According to r2SCAN+rVV10, Zn2P2Se6 in R-3 (at 300 K) has a frequency ω at which the normalized cumulative κL reaches 50% of 31 cm^-1 and a frequency ω at which the normalized cumulative κL reaches 90% of 115 cm^-1.